Simulation summary

DFT (PBEsol) gives the (111) facet of Ti6Sn2O (space group Fm-3m) (14.3 Å thin film) a density of states within about 0.2 eV of the Fermi level of 1.262 states/eV per atom.
rMS-RPBEl gives the (11-20) facet of scandium monoselenide (space group P-6m2) (16.3 Å thin film) a density of states within about 0.2 eV of the Fermi level of 0.943 states/eV per atom.
r2SCAN meta-GGA predicts that the (11-20) facet of TiVMo2N4 (space group P-6m2) (5.6 Å thin film) has a density of states within about 0.2 eV of the Fermi level of 0.631 states/eV per atom.
DFT (PBEsol) gives the (001) surface of V11Ru (space group Immm) (12.5 Å film) a density of states within about 0.2 eV of the Fermi level of 1.312 states/eV per atom.
N12 gives the (110) surface of AgCu2Zn3 (space group P4/mmm) (4.0 Å film) (remark: doubtful) a density of states within about 0.2 eV of the Fermi level of 0.376 states/eV per atom.
r2SCAN meta-GGA predicts that the (110) facet of Ta8Nb3 (space group C2/m) (13.3 Å thin film) has a density of states within about 0.2 eV of the Fermi level of 1.205 states/eV per atom.
HISS predicts that a (100) film of Zr2Ge (about 10 Å thick, with Hf for the outermost Zr) has a density of states within about 0.2 eV of the Fermi level of 0.754 states/eV per atom.
DFT (PBEsol) gives a (10-10) film of FeCo4Pt (about 10 Å thick, with Pd for the outermost Co) a density of states within about 0.2 eV of the Fermi level of 0.798 states/eV per atom, a spin polarisation near the Fermi level of -53.51 % and a largest spin moment on one atom of 2.939 μB.
r2SCAN meta-GGA gives a (101) slab of Mg5Zr4 (approximately 8 Å in thickness, {103}-oriented with respect to the parent tetragonal axes) a density of states within about 0.2 eV of the Fermi level of 0.977 states/eV per atom.
DFT (PBEsol) gives the (100) surface of Ag4Zn5 (space group I4/mmm) (8.2 Å film) a density of states within about 0.2 eV of the Fermi level of 0.329 states/eV per atom.
HSE06 hybrid DFT predicts that the (100) facet of Ti2Se (space group C2/m) (13.7 Å thin film) has a density of states within about 0.2 eV of the Fermi level of 0.494 states/eV per atom.
DFT (PBEsol) predicts that the (101) facet of PtIn2 (space group I4/mcm) (6.4 Å thin film) has a density of states within about 0.2 eV of the Fermi level of 0.508 states/eV per atom.
HSE06 hybrid DFT predicts that NbNi2Sn (space group Fm-3m) has a density of states within about 0.2 eV of the Fermi level of 0.347 states/eV per atom and a mean Fermi velocity of 6.152 10⁵ m/s.
DFT (PBEsol) predicts that the (100) surface of HfPt8 (space group I4/mmm) (4.2 Å film) has a density of states within about 0.2 eV of the Fermi level of 1.972 states/eV per atom.
r2SCAN+D3(BJ) predicts that a free-standing 2D crystal of TaSn3S8 (space group C2/m) (1L) has a density of states within about 0.2 eV of the Fermi level of 0.140 states/eV per atom.
MS0 gives Sn2Ge3C (space group Imm2) a density of states within about 0.2 eV of the Fermi level of 0.116 states/eV per atom.
r2SCAN+rVV10 predicts that the (101) facet of Ca5Ag4Zn (space group P4/mmm) (7.2 Å thin film) has a density of states within about 0.2 eV of the Fermi level of 0.591 states/eV per atom.
rMS-RPBEl gives the (010) facet of YScGe2 (space group Pmc2_1) (16.7 Å thin film) a density of states within about 0.2 eV of the Fermi level of 0.623 states/eV per atom.
DFT (PBEsol) predicts that the (100) facet of Ti6Ni2N (space group C2/m) (5.0 Å thin film) has a density of states within about 0.2 eV of the Fermi level of 1.580 states/eV per atom.
r2SCAN meta-GGA gives the (010) facet of RuIrO4 (space group Cmmm) (6.3 Å thin film) a density of states within about 0.2 eV of the Fermi level of 0.562 states/eV per atom.
r2SCAN meta-GGA gives Sc2Co2Si (space group Immm) a density of states within about 0.2 eV of the Fermi level of 0.844 states/eV per atom.
DFT-LDA gives the (110) surface of TiTaIr2 (space group P4/mmm) (10.2 Å film) a density of states within about 0.2 eV of the Fermi level of 0.756 states/eV per atom.
HSE06 hybrid DFT gives the (110) facet of IrRhAl2 (space group Fm-3m) (6.3 Å thin film) (remark: doubtful) a density of states within about 0.2 eV of the Fermi level of 0.353 states/eV per atom.
mBEEF predicts that the (11-20) facet of BaMgAu2Al2 (space group P-3m1) (9.0 Å thin film) has a density of states within about 0.2 eV of the Fermi level of 0.400 states/eV per atom.
DFT (PBEsol) predicts that the (10-10) facet of BaAu6Ge (space group R-3m) (9.8 Å thin film) has a density of states within about 0.2 eV of the Fermi level of 0.356 states/eV per atom.
DFT (PBEsol) gives the (110) surface of ZnInSn (space group F-43m) (18.6 Å film) a density of states within about 0.2 eV of the Fermi level of 0.452 states/eV per atom.
vdW-DF-C09 gives Sr4AuGa (space group P4/mmm) a density of states within about 0.2 eV of the Fermi level of 0.883 states/eV per atom.
r2SCAN+SOC predicts that the (10-10) facet of MgIr2 (space group P6_3/mmc) (4.5 Å thin film) has a density of states within about 0.2 eV of the Fermi level of 0.732 states/eV per atom.
r2SCAN meta-GGA predicts that the (010) surface of Sc5HfN6 (space group C2/m) (9.5 Å film) has a density of states within about 0.2 eV of the Fermi level of 0.222 states/eV per atom.
HISS predicts that the (110) facet of Hf2NbAg (space group P4/mmm) (9.5 Å thin film) has a density of states within about 0.2 eV of the Fermi level of 0.782 states/eV per atom.
r2SCAN+rVV10 gives CrPd2Au6 (space group C2/m) (remark: not the ground state) a density of states within about 0.2 eV of the Fermi level of 0.395 states/eV per atom, a spin polarisation near the Fermi level of 24.77 % and a largest spin moment on one atom of 3.824 μB.
HSE06 hybrid DFT predicts that a (100) slab of La3Pd (with a thickness of about 7 Å) has a density of states within about 0.2 eV of the Fermi level of 0.982 states/eV per atom.